At the LDA level, B1 MgO with 4 substitutional Be on the Mg sublattice per 16-formula-unit supercell (one quasi-random cell, (001) film at 0% biaxial strain, space group P1, pseudocubic axes a ≤ b, single domain at 0 K and fixed strain) (remark: the same calculation in r2SCAN+rVV10 missed its lab check; r2SCAN+rVV10 misses the rise in permittivity seen in real (Be,Mg)O films) shows a smallest principal value of the zero-frequency dielectric tensor of 8.74, a middle principal value of the diagonalised static permittivity tensor of 9.04 and a largest principal static dielectric constant of 11.6.

At the HSE06 level, As on Si's site next to interstitial H in alpha-quartz SiO2 (P3221) (in its lowest form at each charge) (remark: the pair may not be bound; not checked against measurements) shows a hydrostatic strain-induced shift in formation energy for charge state q = -2 at ΔV/V = -1.5%, with EF at the valence band maximum of 91 meV, a hydrostatic strain-induced shift in formation energy for charge state q = -2 at ΔV/V = +1.5%, with EF at the valence band maximum of -99 meV, a strain-induced shift in formation energy under -2% in-plane biaxial strain on (001), q = -2, EF = E_VBM of 193 meV, a ΔE_form (-1% strain, uniaxial stress ∥ [100], q = -2, EF at VBM, most stable orientation) of 25 meV and a ΔE_form (+1% strain, uniaxial stress ∥ [100], q = -2, EF at VBM, most stable orientation) of -111 meV.